## the reaction Al(CH3)2Cl* → Al(CH3)Cl* + CH3* on Al-terminated NiAl(100)
rev-vdW-DF2 results
remark: it probably has a faster way to split
length of the breaking Al-C bond in the transition state: 2.42 Å
TS imaginary mode frequency with a frozen slab (absolute value): 35 1/cm
total net Bader charge of the adsorbed species in the TS geometry: -1.34 e
zero-point vibrational energy correction to the forward reaction barrier: 0.00 eV